formula  symmetry  system  theory  remark  result
hafnium ruthenium nickel silicide Hf$_{2}$RuNiSi$_{2}$  R$\bar{3}$m, rhombohedral  pressure: 1.5 GPa  DFT (PBE)  -  density of states within about 0.2 eV of the Fermi level 0.270 states/eV per atom
aluminum niobium oxide AlNbO$_{4}$  Cmmm, orthorhombic  +3% axial strain in the [001] direction  DFT-LDA  without LO-TO splitting  top optical phonon 835 cm⁻¹